Computed values

Nb$_{6}$PtAg [Pm$\bar{3}$]
functional: DFT-r2SCAN
bulk modulus: 195 GPa

La$_{14}$ZnIn [P4/mmm]
functional: DFT-r2SCAN
bulk modulus: 27 GPa